substitutional S on the O site near the interface of amorphous HfO2 on monolayer WS2, 1.3 Å from interface 1 in a-HfO2, coordinated by 3 Hf; HSE06+D3(BJ) (remark: one site in one model; this method missed its lab check); isotropic S-33 hyperfine coupling constant of the atom with the largest spin density, charge state +1: 34.9 MHz